Computed values

* Ga5NP3As [R3m], (11-20) surface, 3.8 Å film: r2SCAN+D3(BJ) electron affinity 3.48 eV